{"compound": "Sn2Ge3Se2Te3", "space_group": "R3m", "system": "(11-20) surface, 6.3 Å film", "method": "MACE-MPA-0 (machine-learned potential)", "surface energy per unit area [J/m2]": 0.31}
{"compound": "Bi2La3Te", "space_group": "Immm, no. 71", "method": "MGGAC", "near-Fermi-level density of states (DOS, window half-width ≈ 0.4 eV) [states/eV per atom]": 0.381}